First-principles data

Compound, System, Method, Remark, Work function of the adsorbate-covered surface [eV]
ruthenium (0001) bearing a complete H adlayer in the fcc positions, "reacted acetone (turned into C3H7O (with H from the slab, on Ru)), areal coverage of 0.99 per square nanometer", r²SCAN on r²SCAN+rVV10 geometries, other products may be lower, 4.25
Ir(111) with a quarter monolayer of O adsorbed at fcc hollows in a (2×2) pattern, "intact adsorbed Mo(CO)6, areal coverage of 0.98 per square nanometer", r²SCAN on r²SCAN+rVV10 geometries, "partly dissociated, with a bond stretched by over 18%; at best metastable, as a reacted form is lower; a bond of the surface opens", 5.21